Within DFT-PBE, ordered Sn0.75Si0.25O2 (space group R-3) (ε_biax = +1% in the (0001) plane) is found to have a mean electron effective mass of 0.17 electron masses.

Ge3Sc2Se3Te3 (space group C2/m) (+0.8% uniaxial strain along [001]) was studied in DFT-PBE (remark: doubtful: the gap is so narrow that the bands may be inverted), where its mean electron effective mass equals 0.60 electron masses.

Within DFT (r2SCAN), InI (space group Cmcm) (uniaxial strain ε = +1.6% along [010]) is found to have a mean electron effective mass of 0.25 electron masses.

Within LAK, ordered LiTa0.5Nb0.5O3 (space group R3) (uniaxial strain ε = +2% along [0001]) (remark: doubtful) is found to have a mean electron effective mass of 1.37 electron masses.

Within DFT (LDA), TiSi3O8 (space group P3m1) (ε_biax = +1.5% in the (10-10) plane) (remark: doubtful) is found to have a mean electron effective mass of 4.80 electron masses.

Within DFT-PBE, Al2O3 (space group Pna21) (ε_biax = -2.4% in the (010) plane) is found to have a mean electron effective mass of 0.38 electron masses.

Within DFT-PBEsol, a sheet of Au2AlGaSe2Te2 is found to have a mean electron effective mass of 0.33 electron masses.

GaAlO3 (space group R3c) (ε_biax = +3.6% in the (0001) plane) was studied in DFT (r2SCAN), where its mean electron effective mass equals 0.32 electron masses.

Nb2Zr2Pb2SrO12 (space group R-3m) was studied in DFT-PBE, where its mean electron effective mass equals 0.54 electron masses.

Within PBE+D3(BJ), ZrCl4 (space group P2/c) (at 8 GPa) is found to have a mean electron effective mass of 1.06 electron masses.

Within WC, 6H-SiC (space group P63mc) (+1% uniaxial strain along [11-20]) (remark: doubtful: the k-points may have missed a band edge, or a crossing of bands) is found to have a mean electron effective mass of 0.49 electron masses. In the lab, unstrained SiC (6H, P63mc) shows an electron mass of 0.61 m_e.

Within LAK, ordered MoS1.5Se0.5 (space group P3m1) (ε_biax = -3% in the (0001) plane) is found to have a mean electron effective mass of 0.47 electron masses.